DFT results

Calculations on Ga3Ge2NiSc3 (space group P-62m) with HSE06 yield a calculated energy band gap of 0.00 eV.

With HSE06, we obtain for NbAuIn2 (space group P4/mmm) a density of states within about 0.2 eV of the Fermi energy of 0.213 states/eV per atom, an average Fermi velocity of 7.307 10⁵ m/s, a Voigt–Reuss–Hill shear modulus of 56.59 GPa, an aggregate Young's modulus Y (VRH) of 148.0 GPa, a C11 of 197.7 GPa and a C12 of 96.18 GPa.

With WC, we obtain for Zn4SeS3Br4 (space group P1) (remark: doubtful: it includes the strain energy of another functional's geometry) a formation energy from the elements of -0.65 eV per atom.

With AM05, we obtain for chalcopyrite CdGeAs2 (space group I-42d) a volume per atom of 25.2 Å^3/atom.